When Co6NbGe6 (space group P6/mmm) is calculated with DFT-PBEsol, the volume is 12.5 Å³ per atom.